First-principles data

Ca4 O9 Ru2 (P2₁/c, No. 14), (10-1) facet, terminated by 3 O over CaRu₂, from the bulk band edges by hybrid DFT (HSE06) -> CBM depth below vacuum 3.46 eV
O4 Ti1 V2 (Fd-3m, No. 227), (311) facet, terminated by 4 O over Ti, 3 V, Ti, 4 O and V, from the bulk band edges by hybrid DFT (HSE06) -> CBM depth below vacuum 2.25 eV
Cd4TeSe3 (Pmm2), (001) surface, ending in half a plane of Cd over 2 Se, from the bulk band edges by hybrid DFT (HSE06) -> CBM depth below vacuum 4.39 eV
germanium(IV) sulfide (I-42d, No. 122), (101) facet, terminated by a half-occupied layer of S over S and Ge, from the bulk band edges by hybrid DFT (HSE06) -> CBM depth below vacuum 3.38 eV
La2 Mg1 O6 V1 (R-3, No. 148), (0001) facet, terminated by Mg over LaO₃, from the bulk band edges by r2SCAN+U -> CBM depth below vacuum 1.18 eV
ordered Ba₀.₅Ca₀.₅CO₃ (P2₁/m, No. 11), (001) facet, terminated by O over C, from the bulk band edges by hybrid DFT (HSE06) -> CBM depth below vacuum 0.99 eV
As1 Sb3 Te6 (P2₁/m, No. 11), (10-1) facet, terminated by Te over Sb, from the bulk band edges by hybrid DFT (HSE06) -> CBM depth below vacuum 4.57 eV
Cs1 I4 (P2₁/c, No. 14), (100) facet, terminated by a half-occupied layer of I over a half-occupied layer of I and I, from the bulk band edges by r2SCAN+rVV10 -> CBM depth below vacuum 4.22 eV
Sr4CaTe5 (I4/mmm), (112) surface, ending in SrTe over SrTe and CaTe, from the bulk band edges by hybrid DFT (HSE06) -> CBM depth below vacuum 2.48 eV
Ag3 S2 Se2 V1 (Cmm2, No. 35), (201) facet, terminated by 2 S over V, from the bulk band edges by r2SCAN+rVV10 -> CBM depth below vacuum 5.11 eV
Ca5As4P4 (C2/m), (010) surface, ending in Ca over CaAs2, from the bulk band edges by hybrid DFT (HSE06) -> CBM depth below vacuum 2.38 eV
ordered Cd₀.₅Zn₀.₅Se (I-42d, No. 122), (110) facet, terminated by Se over CdZn, from the bulk band edges by hybrid DFT (HSE06) -> CBM depth below vacuum 4.37 eV